According to r2SCAN meta-GGA, Cu2ZnGeTe4 (space group Ama2) has a volume of 27.2 Å^3/atom. At the AM05 level, BaPb₅ZrO₈ (space group Immm) (remark: doubtful: it includes the strain energy of another functional's geometry) shows a formation energy from the elements of -1.70 eV atom⁻¹. According to rev-vdW-DF2, SnTaMoS₆ (space group P3m1) has a volume of 19.8 Å^3/atom. According to r2SCAN meta-GGA, Sr2CoH5 (space group I4mm) has a mass per unit volume of 3.873 g/cm³, a nearest-neighbor distance averaged over all atoms of 1.839 Å, a unit-cell parameter a of 5.221 Å, a c-axis lattice parameter of 7.524 Å and a mean distance between the cobalt site and the 5 closest atoms of 1.582 Å. At the r2SCAN meta-GGA level, FePt2Pd (space group Pmmm) shows a net magnetization of 1.05 μB/atom. At the HSE06 hybrid DFT level, AuAlTiSe₄ (space group I-4) (same cell size and shape as AgAlTiSe₄) shows a calculated minimum direct energy gap of 1.992 eV and a median optical excitation energy of 4.458 eV. At the PET-OMat-S (machine-learned potential) level, Fe₂Co₃Pt (space group P-3m1) shows a volume of 12.1 Å^3/atom. According to DFT (PBEsol), PtCu₆ (space group Fmmm) (remark: without LO-TO splitting) has a highest optical phonon frequency at Γ of 261 cm-1.